DFT results

* Zr2InN MAX phase, [0001] axis strained uniaxially by -1%: DFT (r2SCAN) average strain perpendicular to the loading direction 0.312 %
* Ta3NbRu4 in I4/mmm, +1.6% uniaxial strain along [110]: DFT (r2SCAN) average strain perpendicular to the loading direction -0.449 %
* Pb4CdS3Se2 in I4/mmm, [001] axis strained uniaxially by +1.2%: hybrid DFT (HSE06) average strain perpendicular to the loading direction -0.069 %
* Sc3GaAl3N7 in R3m, [1-100] axis strained uniaxially by -1%: DFT (r2SCAN) average strain perpendicular to the loading direction 0.229 %
* hexagonal close-packed nickel, [0001] axis strained uniaxially by +3%: DFT (PBEsol) average strain perpendicular to the loading direction -0.726 %
* gamma-TiAl in P4/mmm, -0.5% uniaxial strain along [001]: DFT (r2SCAN) average strain perpendicular to the loading direction 0.144 %
* D019 Ni3In, [0001] axis strained uniaxially by -2.4%: DFT (r2SCAN) average strain perpendicular to the loading direction 0.776 %
* LaAu2CdGa2 in P-3m1, +1.5% uniaxial strain along [0001]: DFT (r2SCAN) average strain perpendicular to the loading direction -0.362 %
* Ta5Nb4 in I4/mmm, -1.5% uniaxial strain along [001]: DFT (r2SCAN) average strain perpendicular to the loading direction 0.555 %
* gadolinium orthovanadate in I41/amd, [110] axis strained uniaxially by +0.5%: DFT (PBEsol) average strain perpendicular to the loading direction -0.211 %
* stannite Cu2CdSnS4 in I-42m, +0.5% uniaxial strain along [110]: hybrid DFT (HSE06) average strain perpendicular to the loading direction -0.159 %
* Ta5Mn3 in P4/mmm, +1.5% uniaxial strain along [001]: DFT (r2SCAN) average strain perpendicular to the loading direction -0.402 %